Simulation summary

| Formula | Space group | System | Method | Remark | Result |
|---|---|---|---|---|---|
| the aqueous cleavage of the Si-Si bond of Si(OH)3-SiH3 (a cluster model of silicon) by F⁻ | - | 3 further explicit waters, etchant at 1 mol/L, associative path | PBE0-D3(BJ)/SMD//B3LYP-D4 | this method missed its lab check | Gibbs energy of the product complex relative to the separated reactants (25 °C) -70.3 kJ/mol |
| α-SnO | P4/nmm | In on Sn's site, charge -1, atom: Sn with 4 O at 2.18 to 2.26 Å, 3.6 Å from the defect | HSE06 ΔSCF on r2SCAN geometries | such values missed their lab check, which had only other elements | core-level Sn 3d binding-energy shift (relative to the perfect crystal) -0.26 eV |
| initially clean Cu(100) after adsorption of 15.8 H atoms per nm² | - | removal of one surface atom as Cu(g), in-plane supercell area: 1.01 nm2 | RPBE//r2SCAN+rVV10 | not checked against measurements; a rebuilt layer, which a real surface needn't reach; an upper bound | removal energy (at the easiest site found, with any ligands taken from the surface) 2.84 eV |
| gas-phase dissociative ionization e⁻ + SiMe3(nBu) → SiMe3⁺ + nBu + 2 e⁻ | - | - | PBE0-D3(BJ)//ωB97X-D3(BJ) | not checked against measurements | thermochemical threshold energy at 0 K 9.86 eV |
| defect complex of an oxygen vacancy and an added hydrogen atom near the a-SiO2/a-InGaZnO4 heterointerface (model 2) | - | 0.4 Å deep in a-SiO2, measured from interface 1 | TASK | one site in one model; the passivant doesn't stay bonded at the defect; includes a wider rearrangement of the stack; an unsure charge correction; its depth differs with its charge; the same calculation in HSE06 missed its lab check | transition level above valence band of amorphous InGaZnO4 (+3/+1) 1.07 eV |
| bare W(110) | - | reaction SiH3(NiPr2) → SiH2(NiPr2)* + H* (SiH3(NiPr2) = (diisopropylamino)silane) at a full inhibitor layer of aniline (bound by aniline → C6H6N* + ½ H2; 2.0 per nm²), less one molecule per cell,, 1.48 nm² cell, gas at 10 Pa | transition-state theory on optB88-vdW//r2SCAN+rVV10 | not checked against measurements; other bonds change too; with estimated vibrations | log10 of the net rate per site in s⁻¹, ignoring competing reactions (150 °C) 4.3; log10 of the net rate per site in s⁻¹, ignoring competing reactions (250 °C) 4.3; log10 of the net rate per site in s⁻¹, ignoring competing reactions (350 °C) 4.3 |
| indium gallium oxide (amorphous, 1 In per 1 Ga) | - | Ga atom (bonded to 4 O; 3.78 Å from the defect) at an O vacancy holding one H (charge +1; as H on metal; the missing O was bonded to 3 In; nearest metals In at 2.0 Å, In at 2.2 Å, In at 2.5 Å, Ga at 3.4 Å and In at 3.4 Å) | HSE06 on r2SCAN geometries | such values missed their lab check; a learned potential made the glass | quadrupole coupling C_Q of ⁷¹Ga 34.7 MHz |
| gaseous InMe2(iBu)⁻ | - | doublet, anion of: isobutyldimethylindium | ωB97X-D3(BJ) | - | Hirshfeld charge on the In atom 0.10 e; Hirshfeld charge on each methyl ligand -0.36 e; Hirshfeld charge on the isobutyl ligand -0.38 e; Hirshfeld spin population on the In atom 0.74; Hirshfeld spin population on each methyl ligand 0.09; Hirshfeld spin population on the isobutyl ligand 0.09 |